First-principles data

formula  symmetry  theory  remark  highest-frequency Γ mode without LO–TO splitting [cm⁻¹]
sodium antimony disulfide (NaSbS2)  R-3m  r2SCAN  without LO-TO splitting  258
tungsten oxytribromide (WOBr3)  P21/c  r2SCAN  without LO-TO splitting  542
Mg3ZnO4  Pm-3m  r2SCAN  without LO-TO splitting  534
CsVWO6  P41  r2SCAN  without LO-TO splitting  962
montroydite (HgO)  Pnma  PBEsol  without LO-TO splitting  589
Na2Zr3H4O5  R3m  r²SCAN+rVV10  without LO-TO splitting  1458
LiSr2ReO6  I4/m  r2SCAN  without LO-TO splitting  836
SrB2C2  I4/mcm  r²SCAN+rVV10  without LO-TO splitting  1253
RbKWO4  Cm  r2SCAN  without LO-TO splitting  941
BiHg2BeF7  Pc  HSE06  without LO-TO splitting  932
ZnSi2O5  Cccm  r2SCAN  without LO-TO splitting  1201
ZnGeTe5  I-4  r²SCAN+rVV10  without LO-TO splitting  233